Calculated properties

Formula & Symmetry & Functional & Remark & Result \\
\hline
MnCrOF$_2$ & P2$_1$, monoclinic & r²SCAN+U & - & magnetic moment per atom 0.00 μB per atom \\
NiCoMoS$_4$ & P3m1, trigonal & r²SCAN+rVV10 & - & magnetic moment per atom 0.00 μB per atom \\
Gd3Sc5O12 & Ia-3d & HSE06 & - & calculated smallest direct gap 5.57 eV \\
Sc$_3$MgSi & Amm2, orthorhombic & r2SCAN & the magnetic order is undecided & maximum on-site magnetic moment 0.50 μ_B; saturation magnetisation μ_0M_s 0.23 T; abs((N_↑ − N_↓)/(N_↑ + N_↓)) at E$_F$ 11 %; FM stabilisation energy against the most favourable competing order -1 meV per magnetic atom \\